We ran DD-PBE0 on HSE06 geometries on S on N's site next to Zr on Al's site in wurtzite AlN (space group P63mc) (charge +1, spin 1/2, about Cs symmetry, nucleus: Al with 3 N at 1.85 to 1.86 Å and 1 S at 2.20 Å, 3.83 Å from the atom with the most spin) and found that its aluminum-27 nuclear quadrupole coupling eQV_zz/h is 11.6 MHz and its Voronoi spin population of the atom is 0.017 electrons.